Calculated properties

YLuSi2O7 [C2], -0.8% uniaxial strain along [001] | PET-MAD-S 1.6 (machine-learned potential) | energy relative to the unstrained cell 0.313 meV/atom | uniaxial stress, positive in tension -0.977 GPa
half-Heusler HfNiSi, -1.5% biaxial strain parallel to (001) | PW91 | energy relative to the unstrained cell 6.961 meV/atom | mean in-plane stress, positive in tension -4.715 GPa
Ba2ZrTiO6 [P4/mmm], +2% biaxial strain in the (110) plane, other dimensions held | rigid-ion Morse (force field) | energy relative to the unstrained cell 12.56 meV/atom | mean in-plane stress, positive in tension 6.886 GPa
GaAl6As5Sb2 [R3m], -0.8% biaxial strain in the (0001) plane | DFT (PBEsol) | energy relative to the unstrained cell 1.422 meV/atom | mean in-plane stress, positive in tension -1.142 GPa
AlB3GaN5 [R3m, #160], +1.5% biaxial strain parallel to (11-20) | PET-OMat-S (machine-learned potential) | energy relative to the unstrained cell 6.103 meV/atom | mean in-plane stress, positive in tension 8.127 GPa
SnSi7 [R3m], +1% biaxial strain in the (0001) plane | PET-OMAD-S (machine-learned potential) | energy relative to the unstrained cell 2.179 meV/atom | mean in-plane stress, positive in tension 1.599 GPa
SnSi5C6 [P3m1], -3.6% biaxial strain in the (10-10) plane | MACE-MPA-0 (machine-learned potential) | energy relative to the unstrained cell 44.02 meV/atom | mean in-plane stress, positive in tension -18.12 GPa
CdSnO3 [C2/m], -2% biaxial strain in the (001) plane | MACE-MPA-0 (machine-learned potential) | energy relative to the unstrained cell 4.732 meV/atom | mean in-plane stress, positive in tension -2.467 GPa
GeSn [R-3m, #166], -1.5% biaxial strain parallel to (11-20) | GFN1-xTB (tight binding) | energy relative to the unstrained cell 2.357 meV/atom | mean in-plane stress, positive in tension -0.815 GPa
InO3Sc [R32, #155], +2.25% shear, axes [1-100] and [0001] | DFT (PBEsol) | energy relative to the unstrained cell 1.333 meV/atom | shear stress 1.549 GPa
GaIn2Sb3 [Cc, #9], -0.5% biaxial strain parallel to (010) | r2SCAN meta-GGA | energy relative to the unstrained cell 0.518 meV/atom | mean in-plane stress, positive in tension -0.478 GPa
Bi3GeScSe7 [P3m1, #156], +1.8% shear, axes [0001] and [11-20] | DFT-LDA | energy relative to the unstrained cell 0.599 meV/atom | shear stress 0.416 GPa
In2O3S3V2 [C2, #5], +1.6% biaxial strain parallel to (001) | CHGNet 0.3.0 (machine-learned potential) | energy relative to the unstrained cell 2.023 meV/atom | mean in-plane stress, positive in tension 1.137 GPa
Al3Ni [R-3m, #166], +1.5% (0001) biaxial strain, out-of-plane dimension fixed | EAM (force field) | energy relative to the unstrained cell 4.346 meV/atom | mean in-plane stress, positive in tension 3.074 GPa
Co2NiSi3Ti3 [Amm2, #38], +2.25% biaxial strain parallel to (001) | SevenNet-l3i5 (machine-learned potential) | energy relative to the unstrained cell 10.30 meV/atom | mean in-plane stress, positive in tension 5.509 GPa
CoCuZr2 [Pm, #6], under uniaxial strain of -0.75% in the [001] direction | EAM (force field) (remark: doubtful: it relaxed to a cell whose proportions differ from the given one's by over 8%) | energy relative to the unstrained cell 0.208 meV/atom | uniaxial stress, positive in tension -0.546 GPa
CsNaCd8Bi6 [Pmmm], +1.5% biaxial strain in the (001) plane, other dimensions held | DFT (PBE) (remark: doubtful) | energy relative to the unstrained cell 1.602 meV/atom
argutite (GeO2), -2% biaxial strain parallel to (001) | revTPSS | energy relative to the unstrained cell 16.56 meV/atom | mean in-plane stress, positive in tension -8.592 GPa
Ag2BaS2 [P-3m1, #164], -1.5% biaxial strain parallel to (10-10) | MACE-MPA-0 (machine-learned potential) | energy relative to the unstrained cell 3.093 meV/atom | mean in-plane stress, positive in tension -1.345 GPa
wolframite InNbO4, +3.6% shear, axes [001] and [010] | PET-OMat-S+D3(BJ) (machine-learned potential) | energy relative to the unstrained cell 3.192 meV/atom | shear stress 2.270 GPa
Si [C2/m], +1.6% biaxial strain in the (001) plane | PET-OMat-S (machine-learned potential) | energy relative to the unstrained cell 5.081 meV/atom | mean in-plane stress, positive in tension 2.338 GPa
KAg3Se2 [C2/m], -1.5% biaxial strain in the (010) plane | PET-OMAD-S (machine-learned potential) | energy relative to the unstrained cell 2.033 meV/atom | mean in-plane stress, positive in tension -0.953 GPa
BiSb3Te6 [Pm, #6], under uniaxial strain of -3% in the [010] direction | PBE+D3(BJ) | energy relative to the unstrained cell 4.636 meV/atom | uniaxial stress, positive in tension -1.587 GPa
C3Si2Ti [I-4m2, #119], +1% biaxial strain parallel to (001) | r2SCAN meta-GGA | energy relative to the unstrained cell 2.486 meV/atom | mean in-plane stress, positive in tension 3.488 GPa